First-principles data

Task: estimate the GFN1-xTB (tight binding) result for WSSe (space group P-3m1).
Answer: energy relative to the ordered P-6m2 structure 20.91 meV per atom